Calculated properties

C-type Y₂O₃, Zr_Y–V_O center, net charge -1, at the Y lattice position having 6 O atoms 2.25 to 2.33 Å away
functional: r²SCAN
remark: such values missed their lab check; the ground state's spin is unsure
initial-state shift in O 1s core-electron binding energy (ΔCEBE) from its perfect-crystal value, for a single atom 6.5 Å from the defect center: -0.34 eV